Computed values

We ran DD-PBE0 on HSE06 geometries on a substitutional silver atom (AgC) in cubic diamond (C) (charge +1, spin 1, about C3v symmetry, nucleus: C with 4 C at 1.53 to 1.55 Å, 2.29 Å from the atom with the most spin, mean of 3 alike) and found that its carbon-13 contact hyperfine coupling is 11.8 MHz, its ¹³C anisotropic hyperfine parameter b (A∥ = a + 2b) is 1.82 MHz and its ∫(ρ↑ − ρ↓) dV over the atom's Voronoi cell is 0.027 electrons.